{"compound": "5-layer stack of MoS2 in AbA BcB CbC BcB CaC stacking", "system": "site order: bottom to top, uppercase = anion", "method": "r²SCAN+rVV10", "remark": "not checked against measurements", "E_C(K) − E_vac,top [eV]": -4.494, "contribution of layer 1 from the bottom to the conduction band minimum [%]": 100, "contribution of layer 2 from the bottom to the conduction band minimum [%]": 0.00, "contribution of layer 3 from the bottom to the conduction band minimum [%]": 0.00, "contribution of layer 4 from the bottom to the conduction band minimum [%]": 0.00, "contribution of layer 5 from the bottom to the conduction band minimum [%]": 0.00}
{"compound": "5-layer stack of WSe2 in AbA BcB CaC AbA CaC stacking", "system": "site order: bottom to top, uppercase = anion", "method": "rev-vdW-DF2 with spin-orbit coupling", "remark": "not checked against measurements", "E_CBM(0.56 Γ→K) − E_vac (top side) [eV]": -4.143, "contribution of layer 1 from the bottom to the conduction band minimum [%]": 27, "contribution of layer 2 from the bottom to the conduction band minimum [%]": 38, "contribution of layer 3 from the bottom to the conduction band minimum [%]": 23, "contribution of layer 4 from the bottom to the conduction band minimum [%]": 8, "contribution of layer 5 from the bottom to the conduction band minimum [%]": 3}
{"compound": "5-layer stack of WS2 in AbA CaC BcB CbC BcB stacking", "system": "site order: bottom to top, uppercase = anion", "method": "HSE06 on r²SCAN+rVV10 geometries", "remark": "not checked against measurements", "E_CBM(0.53 Γ→K) − E_vac (top side) [eV]": -3.822, "contribution of layer 1 from the bottom to the conduction band minimum [%]": 2, "contribution of layer 2 from the bottom to the conduction band minimum [%]": 12, "contribution of layer 3 from the bottom to the conduction band minimum [%]": 33, "contribution of layer 4 from the bottom to the conduction band minimum [%]": 37, "contribution of layer 5 from the bottom to the conduction band minimum [%]": 15}
{"compound": "5-layer stack of BN in Ab Bc Ab Bc Ab stacking", "system": "site order: bottom to top, uppercase = anion", "method": "rev-vdW-DF2 with spin-orbit coupling", "remark": "not checked against measurements", "M-point conduction-band minimum (CBM) measured from the upper-surface vacuum level [eV]": -1.741, "contribution of layer 1 from the bottom to the conduction band minimum [%]": 4, "contribution of layer 2 from the bottom to the conduction band minimum [%]": 32, "contribution of layer 3 from the bottom to the conduction band minimum [%]": 29, "contribution of layer 4 from the bottom to the conduction band minimum [%]": 32, "contribution of layer 5 from the bottom to the conduction band minimum [%]": 4}